Ca4CdO5 (C2/m) was studied in DD-RSH-CAM with spin-orbit coupling, where its calculated DD-RSH-CAM minimum direct gap minus fundamental gap equals 0.16 eV.
Within DD-RSH-CAM with spin-orbit coupling, Y4Zr3O12 (P-1) is found to have a calculated DD-RSH-CAM minimum direct gap minus fundamental gap of 0.10 eV.
Within DD-RSH-CAM, calcium metavanadate (C2/m) is found to have a calculated DD-RSH-CAM minimum direct gap minus fundamental gap of 0.03 eV.
Within DD-RSH-CAM with spin-orbit coupling, RbScTe2 (R-3m) is found to have a calculated DD-RSH-CAM minimum direct gap minus fundamental gap of 0.72 eV.
Within DD-RSH-CAM, H2S5 (C2/c) is found to have a calculated DD-RSH-CAM minimum direct gap minus fundamental gap of 0.09 eV.